{"compound": "ZrHfO₄", "space_group": "Pc, monoclinic", "system": "O–O defect pair (Oᵢ–Oᵢ), polar orthorhombic phase, Hf and Zr in alternate (001) planes, charge +2, at a 3-fold site of O, C1 symmetry", "method": "PBEsol at r²SCAN's lattice", "remark": "the structure may be metastable in r2SCAN", "bond length O-O (the 3rd shortest at the defect, 96-site cell, one k-point) [Å]": 1.474, "O-O bond length at the defect, 2nd shortest, in a 96-site cell sampled at a single k-point [Å]": 1.458, "d(O–O) (shortest at the defect, 96-site supercell, one k-point) [Å]": 1.453}
{"compound": "amorphous In-Zn oxide (In:Zn = 2:1)", "system": "In atom (bonded to 5 O; to 4 O without the defect; 3.18 Å from the defect) at an O vacancy (charge +2; the missing O was bonded to 3 In; nearest metals In at 2.4 Å, In at 2.5 Å, Zn at 2.8 Å, In at 3.2 Å and In at 3.4 Å)", "method": "HSE06 on r²SCAN geometries", "remark": "such values missed their lab check, which had only other elements; a learned potential made the glass", "¹¹⁵In NMR quadrupolar coupling parameter C_Q [MHz]": 307}
{"compound": "Rh(CO)4 adsorbed on Rh(111) precovered with 6.0 CO per nm²", "system": "1.01 nm² cell", "method": "rev-vdW-DF2", "remark": "a ligand is bound by another atom than usual; the layer rearranges into a higher form than its reference, and a lower one may exist", "minimum Rh(ads)-Rh(surf) bond distance [Å]": 2.73, "shortest C-Rh distance (adsorbate C, surface Rh) [Å]": 1.99, "d(Rh–O) in the adsorbate [Å]": 2.29, "max. C-O bond length (adsorbate) [Å]": 1.22, "max. Rh-C bond length (adsorbate) [Å]": 2.05}
{"compound": "c-Si", "system": "Te–Au defect pair (Te_Si–Au_Si), charge +1, spin 1, about C3v symmetry, nucleus: Si with 4 Si at 2.32 to 2.36 Å, 3.69 Å from the atom with the most spin, mean of 3 alike", "method": "HSE06", "remark": "the ground state is unsure; the isotropic part lacks core polarization", "eigenvalue of A(²⁹Si) closest to zero [MHz]": 2.20, "²⁹Si principal hyperfine coupling constant (intermediate in magnitude) [MHz]": 3.33, "²⁹Si A-tensor eigenvalue of greatest magnitude [MHz]": 4.00}
{"compound": "an N vacancy with added 2 H near the interface of Si3N4 on Si(001)", "system": "2.1 Å into the amorphous Si3N4 from interface 1", "method": "HSE06", "remark": "one site in one model", "total spin magnetisation in charge state 0 [μ_B]": 1, "max. Hirshfeld spin per atom (Si, q = 0) [μ_B]": 0.52}
{"compound": "zinc-blende GaAs", "space_group": "F4̄3m, cubic", "system": "vacancy–Ga defect pair (v_As–Ga_As), net spin 1 μB at charge 0 and 0 μB at charge -1, in a metastable form at charge -1", "method": "DD-r²SCAN", "remark": "such values missed their lab check", "Eem^vert (e⁻ capture, initial q = 0) [eV]": 0.57, "E_abs for electron photoemission to the conduction band from q = -1 (vertical) [eV]": 0.97, "vertical emission energy for recombination of a valence band hole with the defect in charge state -1 [eV]": 0.38, "Franck-Condon photoionization energy for hole release from charge 0 [eV]": 0.78}
{"compound": "Ta-site Be in amorphous Ta₅₀C₂₅N₂₅", "system": "mean over sites", "method": "RPBE on r²SCAN geometries", "remark": "not checked against measurements; a learned potential made the glass", "substitution energy relative to bulk Be and bulk Ta [eV]": 1.11}
{"compound": "a-In-Ga-O (cation ratio In:Ga = 1:5)", "system": "O atom (bonded to 2 Ga at 1.77 to 1.79 Å), defect-free, quenched sample 4", "method": "HSE06 on r²SCAN geometries", "remark": "such values missed their lab check; a learned potential made the glass", "¹⁷O quadrupolar coupling constant C_Q [MHz]": 5.25}
{"compound": "bare Cu(111)", "system": "Ga atom (in BrGa; bonded to Br, and to 3 Cu of the surface) of reacted GaBr3 (split into BrGa (on Cu) and 2 × Br (on Cu)), coverage 1.14 per nm²", "method": "r²SCAN ΔSCF on r²SCAN+rVV10 geometries", "remark": "not checked against measurements; other products may be lower", "XPS chemical shift of Ga 2p3/2 vs. Ga bonded to 3 Br in GaBr₃(g) (adsorbate-free surface work function added) [eV]": -4.04, "initial-state Ga 2p3/2 binding energy shift (vs. Ga bound to 3 Br in gaseous GaBr₃, work function of the adsorbate-free surface added) [eV]": -0.85, "final-state (FS) term of the Ga 2p3/2 CLS (ref. Ga bound to 3 Br in GaBr₃ gas, adsorbate-free surface WF added) [eV]": -3.19}
{"compound": "a-Si₂N₂O with 1.7 NH₂/nm², 3.4 OH/nm² and 3.4 NH/nm²", "system": "C atom (bonded to 3 H and Al; one of 3 alike) of intact adsorbed AlMe3, coverage 0.85 per nm²", "method": "PBEsol ΔSCF on r²SCAN+rVV10 geometries", "remark": "not checked against measurements; one small patch, and a learned potential made the glass; the surface is metastable, as it has a lower form", "C 1s XPS chemical shift vs. gas-phase Al(CH3)3 (its C bonded to 3 H and Al) [eV]": -1.60}
{"compound": "O vacancy with added F near the amorphous HfO₂/amorphous SiO₂ interface", "system": "5.5 Å into the amorphous HfO2 from interface 1", "method": "HISS", "remark": "one site in one model; a lower structure may be missing; not checked against measurements", "reaction energy of passivation with F₂ as the atomic reservoir, EF at midgap of amorphous HfO₂ (negative if exothermic) [eV]": -5.28, "reaction energy of passivation by HF with release of 1/2 H₂, Fermi level at midgap of amorphous HfO₂ (negative = exothermic) [eV]": -2.24}
{"compound": "2 Li_Mg + 2 F_O in 16-formula-unit rock-salt MgO", "system": "lowest arrangement found, stress-free, space group Fmmm", "method": "PBEsol", "remark": "not checked against measurements", "lowest zone-center optical phonon frequency of the 32-atom cell without LO-TO splitting [cm^-1]": 225, "highest optic-mode wavenumber at the Brillouin-zone centre (cell of 32 atoms, LO–TO splitting omitted) [cm^-1]": 591}
{"compound": "monoclinic HfO2", "space_group": "P21/c", "system": "S on O's site next to Ti on Hf's site, charge 0, on the O site with 4 Hf at 2.14 to 2.25 Å, atom: Ti with 5 O at 1.82 to 2.48 Å and 1 S at 2.29 Å, part of the defect", "method": "PBEsol ΔSCF on r²SCAN geometries", "remark": "such values missed their lab check, which had only other elements", "Ti 2p BE shift referenced to the titanium-on-hafnium defect with charge 0 [eV]": -0.68}
{"compound": "4-layer stack of MoSi2N4 in AbBcBbA CaAbAaC AbBcBbA BcCaCcB stacking", "system": "sites lettered from the bottom, anions in capitals", "method": "r²SCAN+rVV10", "lattice constant a (taken from the isolated layer and kept fixed) [Å]": 2.891}
{"compound": "bare Pd(111) slab", "system": "surface Pd atom (bonded to 9 Pd, and to F of the adsorbate; level with the adsorbate-free surface's top heavy atom; one of 3 alike) beside reacted NF3 (split into F2N (on Pd) and F (on Pd)), coverage 0.95 per nm²", "method": "r²SCAN+rVV10", "remark": "other products may be lower", "shortest Pd–Pd bond [Å]": 2.65, "d_max(Pd–Pd) [Å]": 2.88, "Pd–F(ads) bond length [Å]": 2.20}
{"compound": "gaseous BH2(NHtBu)", "system": "name: (tert-butylamino)borane", "method": "G0W0@ωB97X-D3(BJ)//ωB97X-D3(BJ)", "electron binding energy of occupied level 13, numbered downward from the highest with degenerate levels taken together [eV]": 19.1}